compound	space group	case	theory	median mean free path of heat carriers [nm]	median group velocity of heat-carrying phonons [km/s]	median relaxation time τ of the heat carriers [ps]
Sc2SiO5	I4_1/amd	temperature: 300 K	r2SCAN	18	4.5	4.5
distorted infinite-layer CaFeO2	-	temperature: 300 K	r2SCAN+U	26	3.4	6.9
Ba3In2P4	C2/c	temperature: 300 K	r2SCAN+rVV10	42	2.1	19
CuAl2-type Ta2Ni	-	temperature: 600 K	r2SCAN	24	2.3	12